Calculated properties

| formula | space group | system | method | remark | result |
|---|---|---|---|---|---|
| Mg$_2$ZnS$_3$ | Cc, No. 9 | lithium replacing zinc | r²SCAN with HSE06 band edges | further charges may be stable | number of unpaired spins in charge state 0 1; number of unpaired spins in charge state -1 0.00 |
| α-CaF$_2$ | - | calcium divacancy | DFT-HSE06 | the host may rearrange around v_Ca–v_Ca(-1); the host may rearrange around v_Ca–v_Ca(-2) | charge-state transition level (-/2-) referenced to the VBM 1.77 eV; charge-state transition level (-/2-) under the CBM 7.68 eV |
| baddeleyite (ZrO$_2$) | - | complex formed by scandium replacing zirconium and an oxygen vacancy | DFT-r2SCAN | - | binding energy of the complex (positive means attraction) for Sc$_{\mathrm{Zr}}^{0}$ + V$_{\mathrm{O}}^{2+}$ ⇌ (Sc$_{\mathrm{Zr}}$-V$_{\mathrm{O}}$)$^{2+}$ 0.48 eV; binding energy of the complex (positive means attraction) for Sc$_{\mathrm{Zr}}^{-}$ + V$_{\mathrm{O}}^{2+}$ ⇌ (Sc$_{\mathrm{Zr}}$-V$_{\mathrm{O}}$)$^{+}$ 0.78 eV; binding energy of the complex (positive means attraction) for Sc$_{\mathrm{Zr}}^{-}$ + V$_{\mathrm{O}}^{+}$ ⇌ (Sc$_{\mathrm{Zr}}$-V$_{\mathrm{O}}$)$^{0}$ 0.43 eV; binding energy of the complex (positive means attraction) for Sc$_{\mathrm{Zr}}^{-}$ + V$_{\mathrm{O}}^{0}$ ⇌ (Sc$_{\mathrm{Zr}}$-V$_{\mathrm{O}}$)$^{-}$ 0.01 eV |
| RbSmO$_2$ | R$\bar{3}$m, No. 166 | chlorine replacing oxygen | r²SCAN with HSE06 band edges | further charges may be stable; 4f levels left out | charge-state transition level (+/0) referenced to the VBM 4.90 eV; charge-state transition level (+/0) under the CBM 0.03 eV |